[scalar-relativistic PBE0] Se + Ir system (two neutral atoms in free space), lowest-energy electronic solution found, vs. two non-interacting atoms (remark: not checked against measurements; lacks spin-orbit coupling, which matters here): two-body interaction energy at 1.1 Å separation = 127.6 eV, two-body interaction energy at 1.2 Å separation = 78.12 eV, two-body interaction energy at 1.3 Å separation = 47.06 eV, two-body interaction energy at 1.4 Å separation = 27.44 eV, two-body interaction energy at 1.5 Å separation = 15.00 eV, two-body interaction energy at 1.6 Å separation = 7.143 eV
[scalar-relativistic r²SCAN] an isolated pair of neutral Ba and Hf atoms, lowest electronic state found, relative to the separate atoms (remark: not checked against measurements; lacks spin-orbit coupling, which matters here): two-body interaction energy at 1.8 Å separation = 11.62 eV, two-body interaction energy at 2 Å separation = 4.628 eV, two-body interaction energy at 2.2 Å separation = 1.178 eV, two-body interaction energy at 2.4 Å separation = -0.368 eV, two-body interaction energy at 2.6 Å separation = -1.048 eV